Simulation summary

Compound  Space group  Theory  Remark  Formation energy referenced to the P2/m phases of Hf2ZrN2 and Hf2TiN2 [meV atom⁻¹]
Hf4ZrTiN4  Pm  DFT-LDA  doubtful: it includes the strain energy of another functional's geometry  14.65